Computed values

Formula  Symmetry  Method  Result
NiRuSi4  P4/mmm  GGA-PBEsol  density 5.430 g/cm³; mean distance to the nearest neighbour 2.354 Å; mean distance from Ni to its 8 nearest neighbours 2.339 Å; mean distance from Ru to its 8 nearest neighbours 2.428 Å
Ca4Te3Se  Pm-3m  GGA-PBEsol  density 4.321 g/cm³; mean distance to the nearest neighbour 3.103 Å; lattice constant a 6.207 Å; mean distance from Se to its 6 nearest neighbours 3.103 Å; mean distance from Te to its 6 nearest neighbours 3.103 Å
Li2BaMgAsPO8  P3  GGA-PBEsol  density 4.191 g/cm³; mean distance to the nearest neighbour 1.796 Å; lattice constant a 5.118 Å; lattice constant c 7.150 Å; mean distance from P to its 4 nearest neighbours 1.557 Å; mean distance from As to its 4 nearest neighbours 1.709 Å
HfTiSi2Ge2  P2  r²SCAN  density 7.452 g/cm³; mean distance to the nearest neighbour 2.597 Å; lattice constant a 6.166 Å; lattice constant b 5.011 Å; lattice constant c 6.171 Å; β of the conventional cell 91.40 °
Al8P3As2Sb3  Pm  r²SCAN  density 3.529 g/cm³; mean distance to the nearest neighbour 2.441 Å; lattice constant a 7.076 Å; lattice constant b 8.188 Å; lattice constant c 7.091 Å; β of the conventional cell 109.3 °
Y2Ga2AlInN6  P1  DFT-LDA  density 5.649 g/cm³; mean distance to the nearest neighbour 1.974 Å; lattice constant a 5.237 Å; lattice constant b 5.915 Å; lattice constant c 5.934 Å; mean distance from Al to its 4 nearest neighbours 1.872 Å
Na3LiH8N4  C2  GGA-PBEsol  density 1.373 g/cm³; mean distance to the nearest neighbour 1.358 Å; lattice constant a 7.767 Å; lattice constant b 10.35 Å; lattice constant c 5.496 Å; β of the conventional cell 129.9 °
GeWO5  Pmc21  GGA-PBE  density 5.370 g/cm³; mean distance to the nearest neighbour 1.805 Å; lattice constant a 3.363 Å; lattice constant b 6.546 Å; lattice constant c 9.451 Å; mean distance from Ge to its 5 nearest neighbours 1.900 Å